Computed values

According to r²SCAN+rVV10, NH₃ on Cl-functionalized α-cristobalite SiO₂(101) (4.9 Cl per nm²) (coverage 0.61 per nm², intact) has a shortest nonbonded distance from adsorbate N to surface Si of 3.31 Å and a largest change in N-H bond length on adsorption of 0.001 Å.